We ran GGA-PBEsol on Ir randomly substituted for Cu in Cu (space group Fm-3m) (c = 2.9/100 per lattice site) and found that its shortest distance from Ir to the nearest Ir is 2.55 Å, its shortest distance from Ir to the nearest Cu is 2.53 Å and its shortest distance from Cu to the nearest Cu is 2.47 Å.